DFT results

At the TM level, Ir1 K1 Se2 (P-3m1, No. 164) shows a computed min. direct gap of 1.235 eV.
When unstrained ZnO (P63mc) is measured, the band gap is 3.2 eV (bulk). At the HISS level, ZnO (zinc(II) oxide) (+0.5% [1-100] uniaxial strain) shows a computed min. direct gap of 3.467 eV, a strain energy per atom of 0.130 meV atom⁻¹ and a uniaxial tensile stress (negative in compression) of 0.717 GPa.
At the evGW0@PBEsol level, NaBiHf2O6 (Imm2) (+1% uniaxial strain along [001]) shows a computed min. direct gap of 4.768 eV.
According to DFT (PBEsol), K3F2Br (Immm) (+4.5% uniaxial strain along [100], other dimensions held) has a computed min. direct gap of 4.521 eV.
According to B1WC, Ca1 Cd2 Cs2 Se4 (C2/m, No. 12) has a computed min. direct gap of 2.442 eV.
According to WC, Al2 Ga1 P3 (P3m1, No. 156) (ε_biax = -2.4% in the (0001) plane) has a computed min. direct gap of 2.335 eV.
At the HISS+SOC level, Ba4 Se1 Te3 (Pmmm, No. 47) shows a computed min. direct gap of 2.321 eV.
At the DD-PBE0 level, MgCaS2 (R-3m) shows a computed min. direct gap of 5.050 eV.
Experimentally, BAs (F-43m) at ambient pressure has a smallest direct gap of 4.12 eV (298 K, ellipsometry). According to r2SCAN meta-GGA, w-boron arsenide (at 8 GPa) has a computed min. direct gap of 2.700 eV.
At the HSE06 hybrid DFT level, Cd3 Hg1 Mg1 Te5 (R3m, No. 160) shows a computed min. direct gap of 1.116 eV.
In experiments on Zn0.6Mg0.4O (alloy, wurtzite, P63mc), the optical gap is 4.35 eV (film, 298 K, approximate, excitonic absorption edge, barrier layers, optical transmittance). According to r2SCAN0, Mg2 O5 Zn3 (I-4m2, No. 119) (at 3 GPa) has a computed min. direct gap of 4.232 eV.
According to PBEsol+D3(BJ), Ba2 Br3 H3 O3 Sr1 (R3, No. 146) (+2% [11-20] uniaxial strain) has a computed min. direct gap of 3.987 eV.